Simulation summary

K2SO3 [P-3m1], holes | HSE06 + SOC (remark: The holes are so heavy that they may hop rather than move in bands, which the calculation assumes) | highest power factor normalised by the relaxation time at 300 K: 7.2 ×10¹⁰ W/(m K² s) | highest power factor normalised by the relaxation time at 600 K: 12 ×10¹⁰ W/(m K² s) | highest power factor normalised by the relaxation time at 900 K: 12 ×10¹⁰ W/(m K² s)
Ag6Te2Se [No. 12], electrons | HSE06 + SOC | highest power factor normalised by the relaxation time at 300 K: 2.4 ×10¹⁰ W/(m K² s) | highest power factor normalised by the relaxation time at 600 K: 3.4 ×10¹⁰ W/(m K² s) | highest power factor normalised by the relaxation time at 900 K: 11 ×10¹⁰ W/(m K² s)
GaO [P41212], electrons | r2SCAN + SOC | highest power factor normalised by the relaxation time at 300 K: 17 ×10¹⁰ W/(m K² s) | highest power factor normalised by the relaxation time at 600 K: 41 ×10¹⁰ W/(m K² s) | highest power factor normalised by the relaxation time at 900 K: 56 ×10¹⁰ W/(m K² s)
MgHg2Se3 [No. 44], electrons | r2SCAN + SOC (remark: The undoped crystal's own electrons and holes change the coefficient by 10 μV/K or more up to 10¹⁸ per cm³ at 900 K, and the second set's often at heavier doping and lower temperature too. Those values hang on the gap, and on giving electrons and holes the same relaxation time. r2SCAN usually makes a gap too narrow. HSE06 gives these bands a gap of 0.88 eV) | highest power factor normalised by the relaxation time at 300 K: 0.97 ×10¹⁰ W/(m K² s) | highest power factor normalised by the relaxation time at 600 K: 2.7 ×10¹⁰ W/(m K² s) | highest power factor normalised by the relaxation time at 900 K: 5.1 ×10¹⁰ W/(m K² s)